Crystal & Space group & System & Theory & Remark & Surface formation energy [J m⁻²] \\
\hline
orthorhombic FeNi$_{2}$BeB$_{2}$(111) surface & No. 42 & - & r²SCAN & - & 2.31 \\
Y4CoSc3W4O24 & Cc & (20-1) surface, no spin & r2SCAN+rVV10 & may be polar & 1.71 \\
hexagonal CaAl$_{3}$(20-23) surface & No. 194 & - & r²SCAN & - & 0.92 \\
tetragonal La$_{5}$Ge$_{3}$N(112) surface & No. 130 & - & GGA-PBEsol & - & 0.93 \\
tetragonal Mg$_{4}$Hg$_{2}$CdGa(110) surface & No. 140 & - & r²SCAN & - & 0.66 \\
orthorhombic HgAs$_{2}$(010) surface & No. 33 & - & r²SCAN & - & 0.36 \\
hexagonal Na$_{3}$Li$_{3}$ZnO$_{4}$(10-10) surface & No. 186 & - & r²SCAN & - & 0.53 \\
monoclinic TlNbI$_{3}$Br$_{2}$Cl(111) surface & No. 9 & - & r2SCAN+rVV10 & - & 0.15 \\
trigonal Cu$_{2}$AgSi$_{3}$P$_{3}$S$_{3}$(11-20) surface & No. 157 & - & r²SCAN & - & 0.71 \\
AgHg2PO4 & Pbam & (100) surface & r²SCAN & - & 0.56 \\
Si5C6 & R-3c & (10-12) surface & r²SCAN & - & 2.75 \\
GaAs5 & Pbam & (110) surface & r2SCAN+rVV10 & - & 0.39 \\
orthorhombic BaThTe$_{3}$(201) surface & No. 62 & - & r²SCAN & - & 0.36 \\
alpha-KrF2 & I4/mmm & (110) surface & r2SCAN+rVV10 & - & 0.14 \\
cubic Li$_{2}$MgAg(331) surface & No. 225 & - & r²SCAN & - & 0.73 \\
tetragonal ZnBe$_{4}$Te$_{5}$(130) surface & No. 82 & - & r2SCAN+rVV10 & - & 0.71 \\
tetragonal Ni$_{9}$Pt(001) surface & No. 139 & - & r²SCAN & - & 1.45 \\
monoclinic Sm$_{4}$TaN$_{5}$(110) surface & No. 12 & - & r²SCAN & - & 1.30 \\
orthorhombic ZnSiN$_{2}$(120) surface & - & - & r²SCAN & - & 2.22 \\
In2Te & P-3m1 & (02-21) surface & r2SCAN+rVV10 & - & 0.40 \\
tetragonal La$_{3}$RuON$_{4}$(201) surface & No. 127 & - & r2SCAN+rVV10 & perhaps lowered by a distortion & 0.59 \\
Y2InN & Cmcm & (011) surface & r²SCAN & - & 1.15 \\
orthorhombic MnCoSn(011) surface & No. 63 & - & r²SCAN & - & 1.25 \\
cubic La$_{4}$Sn$_{3}$(321) surface & No. 220 & - & r²SCAN & - & 0.93 \\
tetragonal SrZn$_{2}$Sb$_{2}$(104) surface & No. 139 & - & r2SCAN+rVV10 & - & 0.51 \\
tetragonal Mg$_{5}$Ga$_{3}$(001) surface & No. 140 & - & r²SCAN & - & 0.67 \\
rhombohedral KYHf$_{3}$CN$_{4}$(0001) surface & No. 160 & - & r²SCAN & may be polar & 0.80 \\
rhombohedral Li$_{2}$InAl(0001) surface & No. 166 & - & r²SCAN & - & 0.57 \\
tetragonal CaY$_{2}$Au$_{6}$(114) surface & No. 139 & - & r²SCAN & - & 0.98 \\
monoclinic Sc$_{2}$S$_{3}$(10-1) surface & No. 12 & - & r²SCAN & - & 0.49 \\
ZnWO4 & P2/c & (010) surface & r²SCAN & - & 0.47 \\
rhombohedral Cs$_{6}$HgTl$_{6}$Ge$_{6}$(10-11) surface & No. 148 & - & GGA-PBEsol & - & 0.16 \\